Simulation summary

crystal; space group; case; theory; calculated lowest direct bandgap [eV]
GeSi2N4; P21/m, monoclinic; +1.6% (001) biaxial strain, out-of-plane dimension fixed; GLLB-SC; 5.032